First-principles data

[HSE] BeZnSn2As4 (No. 82), Li_Be: (0/-1) CTL above the VBM = 0.03 eV, (0/-1) CTL below the CBM = 1.12 eV
[r2SCAN+rVV10] Ag2HgSnTe2S2(010) (No. 42), HgSnS2-terminated, with Ag2Te2 beneath: WF = 5.30 eV